Within r2SCAN, Ta-doped α-Ga2O3 (R-3c) with 3.12% of the Ga sites substituted (1.3×10²¹ cm⁻³) (periodic array of neutral dopants, undoped r2SCAN lattice, site symmetry 1, no SOC) (remark: not checked against measurements; another form is close in energy, and other methods may prefer it) is found to have a tantalum character of the conduction band edge of 0.7 % and an Ec(minority spin) − Ec(majority spin) of 0.015 eV. Ta-doped α-Ga2O3 (R-3c) with 6.25% of the Ga sites substituted (2.6×10²¹ cm⁻³) (periodic charge-neutral doping, pristine r2SCAN lattice constants, SOC not included) was studied in LAK on r²SCAN geometries (remark: not checked against measurements; dopant states pin the Fermi level, so the carrier count is an estimate), where its tantalum character of the conduction band edge equals 1.2 % and its Ec(minority spin) − Ec(majority spin) equals 0.056 eV.